clean m-HfO2(-111), surface Hf atom (bonded to 6 O, and to C of the adsorbate; 1.3 Å below the adsorbate-free surface's top heavy atom) beside intact adsorbed hexafluorobutadiene, adsorbate coverage of 0.76 per nm² by HSE06 ΔSCF on r2SCAN+rVV10 geometries (remark: its lab check passed, but had no case like this; its calibration, in a metal, may not carry over; at best metastable, as a reacted form is lower; less sure for a transition metal in a compound) → binding energy Eb of the hafnium 4f7/2 level with respect to the vacuum level of the surface without adsorbates (calibrated to one measured line) 21.22 eV